Computed values

We ran SCAN on PbHgSe2 (space group R-3m) (remark: doubtful: it includes the strain energy of another functional's geometry) and found that its energy per atom referenced to the P3m1 structure is 62.44 meV/atom.

We ran PET-OMat-S (machine-learned potential) on Ni$_3$ZnPtFe$_5$ (space group P4mm, No. 99) and found that its bulk modulus B$_0$ is 152 GPa.

We ran DFT (r2SCAN) on FeCu3F7 (space group Cmmm) and found that its mass density is 4.866 g cm⁻³, its average nearest-neighbour interatomic distance is 1.963 Å, its lattice constant a is 6.615 Å, its cell parameter along the b axis is 10.17 Å, its c-axis lattice parameter is 3.849 Å and its average Cu-site bond length (first coordination sphere) is 2.249 Å.

When SrCaAg2O4 (space group C2/c) is calculated with DFT (PBEsol), the heat of formation is -1.61 eV atom⁻¹.

We ran hybrid DFT (HSE06) on Ge5S3Se2 (space group Immm) (remark: doubtful: it includes the strain energy of another functional's geometry) and found that its heat of formation is -0.12 eV atom⁻¹.

We ran rev-vdW-DF2 on BiSeI (space group P21/m) (+0.5% biaxial strain in the (100) plane) and found that its hole effective mass (harmonic mean over directions) is 0.869 mₑ, its strain energy is 0.205 meV/atom and its mean in-plane normal stress in the tension-positive convention is 0.189 GPa.

When Cu$_7$Ni$_5$ (space group Cmmm, No. 65) is calculated with DFT (r2SCAN) (remark: doubtful; without LO-TO splitting), the ω$_{max}$(Γ) is 281 cm^-1.

When Sc3BiSe2 (space group Immm) is calculated with PET-OMAD-S (machine-learned potential), the lowest optical phonon frequency at Γ (imaginary shown as negative) is 49.26 cm^-1.

When AlNdSi$_2$ (space group P$\bar{3}$m1, No. 164) (biaxial ε$_∥$ = +0.8%, (0001) plane) is calculated with GAM, the N(E) within ~0.2 eV of E$_F$ is 2.246 states/eV per atom, the DOS spin polarization near E$_F$ is 88.15 %, the largest local spin magnetic moment μ$_{spin}$ is 3.507 μB, the strain energy is 1.215 meV/atom and the mean in-plane normal stress in the tension-positive convention is 1.450 GPa.

We ran DFT (r2SCAN) on Zn$_3$Cd$_3$SSe$_5$ (space group P3m1, No. 156) and found that its CBM effective mass is 0.12 mₑ.

We ran DFT (PBEsol) on Pb4ZnSeTe4 (space group R3m) and found that its lattice constant a is 4.396 Å, its c-axis lattice parameter is 54.30 Å, its mass density is 8.133 g cm⁻³ and its average nearest-neighbour interatomic distance is 3.029 Å.

When BaCu2SiSe4 (space group I222) (-0.8% uniaxial strain along [100]) is calculated with DFT (r2SCAN), the strain energy is 0.359 meV/atom and the uniaxial stress (+ tensile, − compressive) is -0.575 GPa.

When Al$_2$Mo$_5$Ti (space group P$\bar{4}$m2, No. 115) is calculated with AM05, the N(E) within ~0.2 eV of E$_F$ is 0.546 states/eV per atom.

We ran DFT (PBEsol) on RbCl$_3$ (space group R$\bar{3}$m, No. 166) and found that its static relative permittivity is 7.4.

We ran vdW-DF-C09 on MoPt3S8 (space group C2/m) (remark: not the ground state) and found that its N(E) within ~0.4 eV of E$_F$ is 0.353 states/eV per atom, its DOS spin polarization near E$_F$ is 22.73 % and its largest local spin magnetic moment μ$_{spin}$ is 1.267 μB.

When IrSi$_2$ (space group Fm$\bar{3}$m, No. 225) is calculated with DFT (PBEsol), the second-order elastic constant C$_{44}$ is 37.11 GPa, the ν$_H$ is 0.438, the polycrystalline longitudinal elastic wave velocity v$_l$ is 5.052 km s⁻¹, the v$_t$ (polycrystal) is 1.675 km s⁻¹ and the elastic Debye temperature θ$_D$ is 228.9 K.